DFT results

| Compound | Case | Theory | Remark | Result |
|---|---|---|---|---|
| Al- and Ta-codoped o-Hf0.5Zr0.5O2 (Pca2₁), Al at 3.12% and Ta at 3.12% of the cation sublattice | stress-free, Hf15Zr15AlTaO64 SQS supercell, one configuration | HSE06 | - | mean strain-clamped static permittivity, electronic plus ionic 23.3; long-axis (a) static dielectric constant, strain-clamped 19.7; static dielectric constant along b at fixed strain 25.4; static dielectric constant along the polar c axis at fixed strain 24.9 |
| monoclinic (P21/c) HfO2 with N on 1.56% of the anion sites and F on 1.56% of the anion sites | supercell of Hf32O62NF, σij = 0 for all components | HSE06 | - | mean strain-clamped static permittivity, electronic plus ionic 16.8; smallest principal component of the clamped static dielectric tensor 14.4; middle principal static relative permittivity at fixed strain 17.4; largest principal static εr at constant strain 18.8 |
| Ruddlesden-Popper Ca3Ti2O7 | (001) film at -2% biaxial strain, space group Cmc21, the ideal Ruddlesden-Popper cell's axes a ≤ b, single domain at 0 K and fixed strain | PBEsol | the same calculation in r2SCAN+rVV10 missed its lab check; the cell is polar, so this may be a frozen ferroelectric's response | mean static relative permittivity 64.9; static relative permittivity along the film normal 30.7; a-axis static dielectric constant 81.9; static dielectric constant along b 81.9; static permittivity εc 30.7 |
| HfO2 in the tetragonal P42/nmc structure with Ba replacing 6.25% of the cations, charge-balanced by vacancies on 3.12% of the O sites | epitaxially strained to the (001) plane of the polar phase at 0% biaxial strain, in its own lowest-energy orientation, single Hf30Ba2O62 SQS | LDA | the same calculation in r2SCAN+rVV10 missed its lab check; the tetragonal cell is distorted, and is tetragonal only on average | mean strain-clamped static permittivity, electronic plus ionic 25.8; clamped out-of-plane static dielectric constant with the c axis lying in the film plane 28.8; smallest principal component of the clamped static dielectric tensor 22.5; middle principal static relative permittivity at fixed strain 26.1; largest principal static εr at constant strain 28.8 |
| monoclinic (P21/c) ZrO2 with S on 6.25% of the anion sites | supercell of Zr32O60S4, σij = 0 for all components | LDA | - | mean strain-clamped static permittivity, electronic plus ionic 21.8; smallest principal component of the clamped static dielectric tensor 18.1; middle principal static relative permittivity at fixed strain 22.3; largest principal static εr at constant strain 24.9 |
| tetragonal (P42/nmc) Hf0.5Zr0.5O2 with Ni on 6.25% of the cation sites and compensating vacancies on 3.12% of the O sites | stress-free, one quasi-random Hf15Zr15Ni2O62 cell | r²SCAN | the same calculation in r2SCAN+rVV10 missed its lab check; the tetragonal cell is distorted, and is tetragonal only on average | mean strain-clamped static permittivity, electronic plus ionic 31.6; smallest principal component of the clamped static dielectric tensor 19.9; middle principal static relative permittivity at fixed strain 30.7; largest principal static εr at constant strain 44.2 |
| polar orthorhombic (Pca21) Hf0.5Zr0.5O2 with uncompensated vacancies on 1.56% of the O sites | stress-free, one quasi-random Hf16Zr16O63 cell | LDA | not checked against measurements | mean strain-clamped static permittivity, electronic plus ionic 22.8; orientationally averaged ε∞ 5.56; long-axis (a) static dielectric constant, strain-clamped 20.3; static dielectric constant along b at fixed strain 25.0; static dielectric constant along the polar c axis at fixed strain 23.1 |
| polar orthorhombic (Pca21) Hf0.5Zr0.5O2 with La on 6.25% of the cation sites, Si on 3.12% of the cation sites and compensating vacancies on 1.56% of the O sites | stress-free, one quasi-random Zr15Hf14La2SiO63 cell | LDA | - | mean strain-clamped static permittivity, electronic plus ionic 24.4; long-axis (a) static dielectric constant, strain-clamped 20.9; static dielectric constant along b at fixed strain 26.2; static dielectric constant along the polar c axis at fixed strain 26.2 |
| HfO2 in the tetragonal P42/nmc phase | in-plane cell vectors of the polar phase's (111) plane scaled by -1% biaxial strain, own orientation of lowest energy | r2SCAN+rVV10 | this method missed its lab check; functionals disagree widely | mean strain-clamped static permittivity, electronic plus ionic 152.1; out-of-plane static dielectric constant (constant strain, fourfold axis ~55° from the surface normal) 274.0; smallest principal component of the clamped static dielectric tensor 16.7; middle principal static relative permittivity at fixed strain 56.3; largest principal static εr at constant strain 383.3 |
| Y–Ga co-doped polar o-phase Hf0.5Zr0.5O2 (Pca2_1) with Y on 6.25% and Ga on 6.25% of cation sites, compensated by vacancies on 3.12% of O sites | stress-free, Hf14Zr14Y2Ga2O62 SQS supercell, one configuration | r²SCAN | - | mean strain-clamped static permittivity, electronic plus ionic 24.4; long-axis (a) static dielectric constant, strain-clamped 20.2; static dielectric constant along b at fixed strain 24.0; static dielectric constant along the polar c axis at fixed strain 29.0 |
| rutile TiO2 supercell (8 formula units) with 1 La substituting for Ti and 1 F for O | lowest-energy arrangement identified, unstressed, P1, a ≤ b in the ideal rutile setting, single-domain constant-strain response at 0 K | PBEsol | the same calculation in r2SCAN+rVV10 missed its lab check; the rutile cell is partly reconstructed; the cell is polar, so this may be a frozen ferroelectric's response; undoped rutile TiO2 comes out much too soft | mean static relative permittivity 38.5; a-axis static dielectric constant 33.3; static dielectric constant along b 34.0; static permittivity εc 48.3 |
| ZrO2 in the tetragonal P42/nmc structure with Al replacing 6.25% of the cations, charge-balanced by vacancies on 1.56% of the O sites | epitaxially strained to the (111) plane of the polar phase at -1% biaxial strain, in its own lowest-energy orientation, single Zr30Al2O63 SQS | LDA | the same calculation in r2SCAN+rVV10 missed its lab check; functionals disagree widely | mean strain-clamped static permittivity, electronic plus ionic 36.6; out-of-plane static dielectric constant (constant strain, fourfold axis ~55° from the surface normal) 40.0; smallest principal component of the clamped static dielectric tensor 20.9; middle principal static relative permittivity at fixed strain 39.8; largest principal static εr at constant strain 49.1 |